Calculated properties

gaseous SO(OH)2, name: sulfurous acid; binary-encounter-Bethe (BEB) theory on Hartree-Fock orbitals with an ωB97M-V threshold (remark: not checked against measurements); total ionization cross section at an incident electron energy of 100 eV: 7.16 Å²; total ionization cross section at an incident electron energy of 200 eV: 6.20 Å²; total ionization cross section at an incident electron energy of 500 eV: 3.89 Å²; total ionization cross section at an incident electron energy of 1000 eV: 2.42 Å²
gaseous TiCl4(OMe2), name: tetrachloro(dimethyl ether)titanium; binary-encounter-Bethe (BEB) theory on Hartree-Fock orbitals with an ωB97M-V threshold (remark: not checked against measurements; Hartree-Fock's electronic state may differ from DFT's); total ionization cross section at an incident electron energy of 100 eV: 21.3 Å²; total ionization cross section at an incident electron energy of 200 eV: 17.0 Å²; total ionization cross section at an incident electron energy of 500 eV: 9.98 Å²; total ionization cross section at an incident electron energy of 1000 eV: 6.06 Å²
gaseous GaF, name: gallium monofluoride; binary-encounter-Bethe (BEB) theory on Hartree-Fock orbitals with an ωB97M-V threshold (remark: not checked against measurements); total ionization cross section at an incident electron energy of 100 eV: 3.87 Å²; total ionization cross section at an incident electron energy of 200 eV: 3.44 Å²; total ionization cross section at an incident electron energy of 500 eV: 2.33 Å²; total ionization cross section at an incident electron energy of 1000 eV: 1.53 Å²
gaseous HfMeF3, name: trifluoro(methyl)hafnium; binary-encounter-Bethe (BEB) theory on Hartree-Fock orbitals with an ωB97M-V threshold (remark: not checked against measurements; Hartree-Fock's electronic state may differ from DFT's); total ionization cross section at an incident electron energy of 100 eV: 8.84 Å²; total ionization cross section at an incident electron energy of 200 eV: 7.81 Å²; total ionization cross section at an incident electron energy of 500 eV: 5.01 Å²; total ionization cross section at an incident electron energy of 1000 eV: 3.16 Å²
gaseous SiH3(OEt), name: ethoxysilane; binary-encounter-Bethe (BEB) theory on Hartree-Fock orbitals with an ωB97M-V threshold (remark: not checked against measurements); total ionization cross section at an incident electron energy of 100 eV: 10.4 Å²; total ionization cross section at an incident electron energy of 200 eV: 8.33 Å²; total ionization cross section at an incident electron energy of 500 eV: 4.90 Å²; total ionization cross section at an incident electron energy of 1000 eV: 2.97 Å²
gaseous AlF3(thf), name: trifluoro(tetrahydrofuran)aluminium; binary-encounter-Bethe (BEB) theory on Hartree-Fock orbitals with an ωB97M-V threshold (remark: not checked against measurements); total ionization cross section at an incident electron energy of 100 eV: 14.8 Å²; total ionization cross section at an incident electron energy of 200 eV: 12.8 Å²; total ionization cross section at an incident electron energy of 500 eV: 8.04 Å²; total ionization cross section at an incident electron energy of 1000 eV: 5.02 Å²
gaseous TiH4, name: titanium tetrahydride; binary-encounter-Bethe (BEB) theory on Hartree-Fock orbitals with an ωB97M-V threshold (remark: not checked against measurements; Hartree-Fock's electronic state may differ from DFT's); total ionization cross section at an incident electron energy of 100 eV: 5.65 Å²; total ionization cross section at an incident electron energy of 200 eV: 4.37 Å²; total ionization cross section at an incident electron energy of 500 eV: 2.53 Å²; total ionization cross section at an incident electron energy of 1000 eV: 1.53 Å²
gaseous ZnCl2(thf), name: dichloro(tetrahydrofuran)zinc; binary-encounter-Bethe (BEB) theory on Hartree-Fock orbitals with an ωB97M-V threshold (remark: not checked against measurements); total ionization cross section at an incident electron energy of 100 eV: 19.1 Å²; total ionization cross section at an incident electron energy of 200 eV: 15.6 Å²; total ionization cross section at an incident electron energy of 500 eV: 9.50 Å²; total ionization cross section at an incident electron energy of 1000 eV: 5.89 Å²
gaseous Al(NCO)3, name: tris(isocyanato)aluminium; binary-encounter-Bethe (BEB) theory on Hartree-Fock orbitals with an ωB97M-V threshold (remark: not checked against measurements); total ionization cross section at an incident electron energy of 100 eV: 13.6 Å²; total ionization cross section at an incident electron energy of 200 eV: 11.7 Å²; total ionization cross section at an incident electron energy of 500 eV: 7.28 Å²; total ionization cross section at an incident electron energy of 1000 eV: 4.52 Å²
gaseous IrF2, name: iridium difluoride; binary-encounter-Bethe (BEB) theory on Hartree-Fock orbitals with an ωB97M-V threshold (remark: not checked against measurements; Hartree-Fock's electronic state may differ from DFT's); total ionization cross section at an incident electron energy of 100 eV: 6.85 Å²; total ionization cross section at an incident electron energy of 200 eV: 6.09 Å²; total ionization cross section at an incident electron energy of 500 eV: 3.94 Å²; total ionization cross section at an incident electron energy of 1000 eV: 2.49 Å²
gaseous AlCl2(OSiMe3), name: dichloro(trimethylsiloxo)aluminium; binary-encounter-Bethe (BEB) theory on Hartree-Fock orbitals with an ωB97M-V threshold (remark: not checked against measurements); total ionization cross section at an incident electron energy of 100 eV: 20.5 Å²; total ionization cross section at an incident electron energy of 200 eV: 16.1 Å²; total ionization cross section at an incident electron energy of 500 eV: 9.34 Å²; total ionization cross section at an incident electron energy of 1000 eV: 5.63 Å²
gaseous RhOBr2, name: dibromooxorhodium; binary-encounter-Bethe (BEB) theory on Hartree-Fock orbitals with an ωB97M-V threshold (remark: not checked against measurements; Hartree-Fock's electronic state may differ from DFT's); total ionization cross section at an incident electron energy of 100 eV: 12.3 Å²; total ionization cross section at an incident electron energy of 200 eV: 9.86 Å²; total ionization cross section at an incident electron energy of 500 eV: 5.87 Å²; total ionization cross section at an incident electron energy of 1000 eV: 3.59 Å²
gaseous GeF2I2, name: difluorodiiodogermane; binary-encounter-Bethe (BEB) theory on Hartree-Fock orbitals with an ωB97M-V threshold (remark: not checked against measurements); total ionization cross section at an incident electron energy of 100 eV: 12.7 Å²; total ionization cross section at an incident electron energy of 200 eV: 9.95 Å²; total ionization cross section at an incident electron energy of 500 eV: 5.82 Å²; total ionization cross section at an incident electron energy of 1000 eV: 3.53 Å²
gaseous GaBr3(C2H4), name: tribromo(ethylene)gallium; binary-encounter-Bethe (BEB) theory on Hartree-Fock orbitals with an ωB97M-V threshold (remark: not checked against measurements); total ionization cross section at an incident electron energy of 100 eV: 18.0 Å²; total ionization cross section at an incident electron energy of 200 eV: 13.9 Å²; total ionization cross section at an incident electron energy of 500 eV: 8.11 Å²; total ionization cross section at an incident electron energy of 1000 eV: 4.94 Å²
gaseous SbOBr3, name: tribromooxoantimony; binary-encounter-Bethe (BEB) theory on Hartree-Fock orbitals with an ωB97M-V threshold (remark: not checked against measurements); total ionization cross section at an incident electron energy of 100 eV: 15.5 Å²; total ionization cross section at an incident electron energy of 200 eV: 11.9 Å²; total ionization cross section at an incident electron energy of 500 eV: 6.81 Å²; total ionization cross section at an incident electron energy of 1000 eV: 4.07 Å²
gaseous GaHMeCl, name: chlorohydrido(methyl)gallium; binary-encounter-Bethe (BEB) theory on Hartree-Fock orbitals with an ωB97M-V threshold (remark: not checked against measurements); total ionization cross section at an incident electron energy of 100 eV: 9.09 Å²; total ionization cross section at an incident electron energy of 200 eV: 7.24 Å²; total ionization cross section at an incident electron energy of 500 eV: 4.37 Å²; total ionization cross section at an incident electron energy of 1000 eV: 2.72 Å²
gaseous COS, name: carbonyl sulfide; binary-encounter-Bethe (BEB) theory on Hartree-Fock orbitals with an ωB97M-V threshold (remark: not checked against measurements); total ionization cross section at an incident electron energy of 100 eV: 5.65 Å²; total ionization cross section at an incident electron energy of 200 eV: 4.56 Å²; total ionization cross section at an incident electron energy of 500 eV: 2.72 Å²; total ionization cross section at an incident electron energy of 1000 eV: 1.66 Å²
gaseous AsH2(NCO), name: (isocyanato)arsine; binary-encounter-Bethe (BEB) theory on Hartree-Fock orbitals with an ωB97M-V threshold (remark: not checked against measurements); total ionization cross section at an incident electron energy of 100 eV: 8.09 Å²; total ionization cross section at an incident electron energy of 200 eV: 6.54 Å²; total ionization cross section at an incident electron energy of 500 eV: 3.89 Å²; total ionization cross section at an incident electron energy of 1000 eV: 2.38 Å²
gaseous AsHF2, name: difluoroarsine; binary-encounter-Bethe (BEB) theory on Hartree-Fock orbitals with an ωB97M-V threshold (remark: not checked against measurements); total ionization cross section at an incident electron energy of 100 eV: 5.24 Å²; total ionization cross section at an incident electron energy of 200 eV: 4.55 Å²; total ionization cross section at an incident electron energy of 500 eV: 2.89 Å²; total ionization cross section at an incident electron energy of 1000 eV: 1.81 Å²
gaseous ScFCl2, name: dichlorofluoroscandium; binary-encounter-Bethe (BEB) theory on Hartree-Fock orbitals with an ωB97M-V threshold (remark: not checked against measurements; Hartree-Fock's electronic state may differ from DFT's); total ionization cross section at an incident electron energy of 100 eV: 9.73 Å²; total ionization cross section at an incident electron energy of 200 eV: 7.89 Å²; total ionization cross section at an incident electron energy of 500 eV: 4.73 Å²; total ionization cross section at an incident electron energy of 1000 eV: 2.90 Å²
gaseous TaCl5(thf), name: pentachloro(tetrahydrofuran)tantalum; binary-encounter-Bethe (BEB) theory on Hartree-Fock orbitals with an ωB97M-V threshold (remark: not checked against measurements; its ionization threshold is unsure; Hartree-Fock's electronic state may differ from DFT's); total ionization cross section at an incident electron energy of 100 eV: 28.4 Å²; total ionization cross section at an incident electron energy of 200 eV: 22.6 Å²; total ionization cross section at an incident electron energy of 500 eV: 13.2 Å²; total ionization cross section at an incident electron energy of 1000 eV: 8.03 Å²
gaseous GaOF, name: fluorooxogallium; binary-encounter-Bethe (BEB) theory on Hartree-Fock orbitals with an ωB97M-V threshold (remark: not checked against measurements); total ionization cross section at an incident electron energy of 100 eV: 5.48 Å²; total ionization cross section at an incident electron energy of 200 eV: 4.89 Å²; total ionization cross section at an incident electron energy of 500 eV: 3.27 Å²; total ionization cross section at an incident electron energy of 1000 eV: 2.12 Å²
gaseous CH3Cl, name: chloromethane; binary-encounter-Bethe (BEB) theory on Hartree-Fock orbitals with an ωB97M-V threshold (remark: not checked against measurements); total ionization cross section at an incident electron energy of 100 eV: 6.13 Å²; total ionization cross section at an incident electron energy of 200 eV: 4.77 Å²; total ionization cross section at an incident electron energy of 500 eV: 2.74 Å²; total ionization cross section at an incident electron energy of 1000 eV: 1.65 Å²
gaseous CH2FCH=CH2, name: 3-fluoropropene; binary-encounter-Bethe (BEB) theory on Hartree-Fock orbitals with an ωB97M-V threshold (remark: not checked against measurements); total ionization cross section at an incident electron energy of 100 eV: 7.74 Å²; total ionization cross section at an incident electron energy of 200 eV: 6.45 Å²; total ionization cross section at an incident electron energy of 500 eV: 3.93 Å²; total ionization cross section at an incident electron energy of 1000 eV: 2.42 Å²